Calculated properties

HSE06 ΔSCF on r2SCAN+rVV10 geometries run on α-cristobalite SiO2(101) slab with 4.9 Si-bound CH3 per nm² of surface, O atom (in O4Ru; bonded to Ru, and to C of the surface) of reacted RuO4 (turned into CH3O4Ru (with CH3 from the slab, on Si)), surface coverage 0.61 nm⁻² (remark: not checked against measurements; other products may be lower; less sure, as electrons probably drifted into a level that the hole pulls down) finished: core-level O 1s binding-energy shift (relative to O bonded to Ru in gaseous RuO4) = -1.72 eV
optB88-vdW on rev-vdW-DF2 geometries run on clean Ta-terminated θ-TaN(0001), ordered monolayer of the amine C4H11N (R-NH2 → RNH2*, R = butyl), grafting density 5.38 molecules/nm², 2 per simulation cell (remark: not checked against measurements; noisy by about 0.05 eV) finished: work function of the uncoated surface = 5.26 eV